Crystal & Space group & Case & Method & Remark & Result \\
\hline
WLi$_{3}$O$_{3}$F$_{3}$ & R3, no. 146 & - & DFT-PBEsol & - & elastic Debye temperature θ$_{D}$ 401.2 K \\
Co$_{3}$Si & Fm$\bar{3}$m, no. 225 & - & PBEsol+SOC & - & density of states N(E) averaged over approximately E$_{F}$ ± 0.2 eV 1.403 states/eV per atom; maximum spin magnetic moment on a single atom 1.444 μB; largest magnitude of the atomic orbital moment μ$_{L}$ 0.124 μB \\
Zr$_{4}$CO & P2/m, no. 10 & - & DFT-HSE06 & - & bulk modulus K 151 GPa \\
PdCaO$_{3}$ & Cmcm, no. 63 & - & TASK & - & electron effective mass m* 1.13 m_0 \\
Sn$_{2}$CdCaO$_{6}$ & Imm2, no. 44 & - & SevenNet-0+D3(BJ) (machine-learned potential) & - & lowest zone-centre optic mode frequency (negative when imaginary) 46.76 cm-1 \\
ordered In0.5Ga0.25Al0.25P & Cm & - & PET-OMAD-S (machine-learned potential) & without LO-TO splitting & highest phonon wavenumber at q = 0 (without LO–TO splitting) 414 cm-1 \\
GaZn$_{3}$La & I4mm, no. 107 & - & WC & - & average volume per atom 18.7 Å³/atom \\
Zn$_{2}$MgF$_{6}$ & P$\bar{3}$1m, no. 162 & at a pressure of 16 GPa & DFT-r2SCAN & - & relative change in volume ΔV/V$_{0}$ -11.14 % \\